ωB97X-D3(BJ) gives the reaction of ReF6 with SiH4 to form Re(SiH3)F5 and HF in the gas phase a Re-Si distance (new bond in the first product) of 2.50 Å, a Re-Si Mayer bond order (new bond in the first product) of 0.91, a Hirshfeld charge on the Re in the first product of 0.72 e, a H-F distance (new bond in the second product) of 0.93 Å and a H-F Mayer bond order (new bond in the second product) of 0.97.
ωB97M-V//ωB97X-D3(BJ) gives gaseous SnH2(OH)2 (name: dihydridodihydroxotin) a change in the cation's energy on relaxing from the neutral's geometry of -0.94 eV.